C15H9Cl2NO3 in P-1 | r²SCAN+rVV10 shifted to the HSE06 gap | long-wavelength index of refraction: 1.96 | ε_∞: 3.83 | RI at 589 nm: 2.10 | birefringence Δn at long wavelengths: 0.721 | birefringence Δn at 589 nm: 0.971 | lowest photon energy with direct absorption coefficient α_dir ≥ 1 μm⁻¹: 2.91 eV
La3Al3Sn2 in Cmcm | r²SCAN | formation enthalpy: -0.62 eV/atom
MgZnSe2 in Pmn21 | r²SCAN+rVV10 | stiffness coefficient c11: 88.8 GPa | stiffness coefficient c12: 46.1 GPa | stiffness coefficient c13: 37.1 GPa | stiffness coefficient c22: 90.6 GPa | stiffness coefficient c23: 40.3 GPa | stiffness coefficient c33: 97.6 GPa
Hf2MnZn6 in P-3m1 | r²SCAN | compression modulus: 111 GPa
Cd2ZrF8·6H2O in C2/c | r²SCAN+rVV10 | ⟨V_Bader⟩(Cd): 13.9 Å3 | ⟨V_Bader⟩(Zr): 9.3 Å3 | ⟨V_Bader⟩(O): 16.9 Å3 | ⟨V_Bader⟩(H): 1.6 Å3 | ⟨V_Bader⟩(F): 13.9 Å3
Sr2Rh3CuBi4 in P-4m2 | r²SCAN+rVV10 | ⟨V_Bader⟩(Sr): 19.9 Å3 | ⟨V_Bader⟩(Rh): 23.7 Å3 | ⟨V_Bader⟩(Cu): 17.6 Å3 | ⟨V_Bader⟩(Bi): 27.7 Å3
NiPd3Te2 in Ibam | r²SCAN | atomic volume: 18.1 Å³/atom
NaTl2Rh3F12 in R-3m | r²SCAN | ΔE(VB1–VB2): 0.00 eV
Ti4Fe in I4/mmm | r²SCAN | interband ε_2 at 0.5 eV: 83 | interband ε_2 at 0.75 eV: 66 | interband ε_2 at 1 eV: 34 | interband ε_2 at 1.25 eV: 20 | interband ε_2 at 1.5 eV: 23 | interband ε_2 at 2 eV: 25
TiTa2Ru5B2 in P4/mbm | r²SCAN | CIE 1976 lightness: 80 | a* value: -1 | yellowness (b*): -1 | C*: 2
Rb2CaZn2O4 in C2/m | r²SCAN | EFG V_zz (Rb): -3.57 ×10²¹ V/m² | asymmetry parameter of the electric field gradient at Rb: 0.40 | magnitude of e²qQ/h at the Rb site: 11.5 MHz | max. NQR freq. (Rb): 5.91 MHz | EFG V_zz (Ca): 6.54 ×10²¹ V/m² | asymmetry parameter of the electric field gradient at Ca: 0.33
BaPd3In in Imma | r²SCAN | calculated energy band gap: 0.00 eV
CaGe2As2 in P42mc | r²SCAN | atomic volume: 24.1 Å³/atom
C6H14O6 in P21 | r²SCAN+rVV10 shifted to the HSE06 gap | long-wavelength index of refraction: 1.57 | ε_∞: 2.48 | RI at 589 nm: 1.58 | birefringence Δn at long wavelengths: 0.032 | birefringence Δn at 589 nm: 0.033 | Abbe's number: 80
RhPd4Ag in Fddd | r²SCAN | magnetisation μ_0M: 0.33 T | DOS spin polarization at E_F: -53 %
La4P3Te in P63/mmc | r²SCAN+rVV10 | EFG V_zz (Te): 2.82 ×10²¹ V/m² | asymmetry parameter of the electric field gradient at Te: 0.00
LaCu3Se3 in R-3 | r²SCAN | average electron effective mass: 0.88 m_0
Ni9Sn2Ge in P4/mmm | r²SCAN | n(Ni 3d) per atom summed over filled states: 8.9 | nickel 3d band centre (filled states only, Fermi level at zero): -1.85 eV | n(Sn 5s) per atom summed over filled states: 1.5 | tin 5s band centre (filled states only, Fermi level at zero): -8.57 eV | n(Sn 5p) per atom summed over filled states: 2.9 | tin 5p band centre (filled states only, Fermi level at zero): -4.62 eV
CoGaSe3 in Pnma | r²SCAN | magnitude of e²qQ/h at the Ga site: 2.52 MHz | max. NQR freq. (Ga): 1.45 MHz
Ca2ScO3 in Immm | r²SCAN | mean net atomic charge of Ca from Bader analysis: 1.42 e | mean net atomic charge of Sc from Bader analysis: 1.79 e | mean net atomic charge of O from Bader analysis: -1.54 e
YCoIn4Ga in P4/mmm | r²SCAN | real part of the dielectric function at 633 nm: 3.7 | dielectric loss factor ε″ at 633 nm wavelength: 36
Mg6Pd10Cu in P-31m | r²SCAN | ratio of absorption cross-section to particle volume for a small sphere suspended in water at wavelengths of 400 to 700 nm: 23 μm²/μm³ | ratio of absorption cross-section to particle volume for a small sphere suspended in water at wavelengths of 700 to 1350 nm: 5.4 μm²/μm³
Rb2K2OI2 in I4/mmm | HSE06 | calculated direct band gap: 2.44 eV | calculated E_g (with SOC): 2.43 eV | calculated minimum vertical band gap in the presence of SOC: 2.43 eV
WMo2Ga8 in C2/m | r²SCAN | tungsten 5d density of states at the Fermi energy per eV per tungsten atom: 0.16 | molybdenum 4d density of states at the Fermi energy per eV per molybdenum atom: 0.21 | gallium 4s density of states at the Fermi energy per eV per gallium atom: 0.001 | gallium 4p density of states at the Fermi energy per eV per gallium atom: 0.010